Simulation summary

## Ti4Co5Al in P4/mmm
PET-OMat-S (machine-learned potential) results
remark: without LO-TO splitting
highest Γ-point phonon frequency: 371 cm⁻¹

## ScAuLiAl in F-43m
HSE06 results
remark: without LO-TO splitting
highest Γ-point phonon frequency: 380 cm⁻¹

## Cd7SSe4Te2 in R-3m
MACE-MPA-0 (machine-learned potential) results
remark: without LO-TO splitting
highest Γ-point phonon frequency: 201 cm⁻¹

## Rb2CdZnF6 in Fm-3m
PET-MAD-S 1.6 (machine-learned potential) results
remark: without LO-TO splitting
highest Γ-point phonon frequency: 507 cm⁻¹

## Sn2ZnBi2 in I4/mmm
PET-OMat-S (machine-learned potential) results
remark: without LO-TO splitting
highest Γ-point phonon frequency: 168 cm⁻¹

## Ti6NiPt in Pm-3
PET-OMat-S (machine-learned potential) results
remark: without LO-TO splitting
highest Γ-point phonon frequency: 313 cm⁻¹

## B5AlP5As in P3m1
PET-OMAD-S (machine-learned potential) results
remark: without LO-TO splitting
highest Γ-point phonon frequency: 744 cm⁻¹

## Cu3Mg in Pm-3m
PBEsol results
remark: without LO-TO splitting
highest Γ-point phonon frequency: 312 cm⁻¹

## Y3Tl in Pm-3m, -0.75% biaxial strain in the (111) plane
HSE06 results
remark: without LO-TO splitting
highest Γ-point phonon frequency: 173 cm⁻¹

## FeRh7 in I4/mmm
PET-OMat-S (machine-learned potential) results
remark: without LO-TO splitting
highest Γ-point phonon frequency: 227 cm⁻¹

## C4H3BrN2 in P21/c, at 6 GPa
PET-OMat-S+D3(BJ) (machine-learned potential) results
remark: doubtful: the cell isn't fully relaxed; without LO-TO splitting
highest Γ-point phonon frequency: 3180 cm⁻¹

## Ir3RuS8 in R-3
SevenNet-0 (machine-learned potential) results
remark: without LO-TO splitting
highest Γ-point phonon frequency: 303 cm⁻¹

## Sc4RuCo2Zn in R-3m
MACE-MPA-0 (machine-learned potential) results
remark: without LO-TO splitting
highest Γ-point phonon frequency: 235 cm⁻¹

## TiMnFe2 in P4/mmm
MACE-MPA-0 (machine-learned potential) results
remark: without LO-TO splitting
highest Γ-point phonon frequency: 242 cm⁻¹

## YSb2O4Cl in P4/mmm
PBEsol results
remark: without LO-TO splitting
highest Γ-point phonon frequency: 552 cm⁻¹

## Al7As4Sb3 in R3
SevenNet-l3i5 (machine-learned potential) results
remark: without LO-TO splitting
highest Γ-point phonon frequency: 325 cm⁻¹

## C3H6N8 in P-1, at 0.5 GPa
rVV10 results
remark: without LO-TO splitting
highest Γ-point phonon frequency: 3384 cm⁻¹

## YAlSi2 in P-3m1
PBEsol results
remark: without LO-TO splitting
highest Γ-point phonon frequency: 395 cm⁻¹

## Sc4RuPd2Zn in R-3m
PBEsol results
remark: without LO-TO splitting
highest Γ-point phonon frequency: 254 cm⁻¹

## HgCdZn5O7 in R3m
MACE-MPA-0 (machine-learned potential) results
remark: without LO-TO splitting
highest Γ-point phonon frequency: 552 cm⁻¹

## CdGeTeO6 in P312
PBEsol results
remark: without LO-TO splitting
highest Γ-point phonon frequency: 688 cm⁻¹

## Si2H2Cl4 in P21/c, at 4 GPa
r²SCAN+rVV10 results
remark: without LO-TO splitting
highest Γ-point phonon frequency: 2348 cm⁻¹

## Ti3Pd4 in I4/mmm
PET-OMat-S (machine-learned potential) results
remark: without LO-TO splitting
highest Γ-point phonon frequency: 246 cm⁻¹

## MgMnSi in P4/nmm
PET-OMat-S (machine-learned potential) results
remark: without LO-TO splitting
highest Γ-point phonon frequency: 365 cm⁻¹

## AuCd5 in P21/m
PET-OMAD-S (machine-learned potential) results
remark: doubtful: it relaxed to a cell whose proportions differ from the given one's by over 8%; without LO-TO splitting
highest Γ-point phonon frequency: 139 cm⁻¹

## VMnCoGe in P4mm
PBEsol results
remark: without LO-TO splitting
highest Γ-point phonon frequency: 338 cm⁻¹

## CaGaNO in Pca21
MACE-MPA-0 (machine-learned potential) results
remark: without LO-TO splitting
highest Γ-point phonon frequency: 638 cm⁻¹

## hexagonal La2O2S in P-3m1, +4.5% biaxial strain in the (0001) plane
PBEsol results
remark: without LO-TO splitting
highest Γ-point phonon frequency: 431 cm⁻¹

## Cs3CuGe4 in Pmmn
PBEsol results
remark: without LO-TO splitting
highest Γ-point phonon frequency: 271 cm⁻¹

## CrCu3Te4 in P-43m
MACE-MPA-0 (machine-learned potential) results
remark: without LO-TO splitting
highest Γ-point phonon frequency: 258 cm⁻¹

## AgCu7 in P2/m
EAM (force field) results
remark: without LO-TO splitting
highest Γ-point phonon frequency: 262 cm⁻¹

## Sc2TaMn2 in Cmmm
MACE-MPA-0 (machine-learned potential) results
remark: without LO-TO splitting
highest Γ-point phonon frequency: 238 cm⁻¹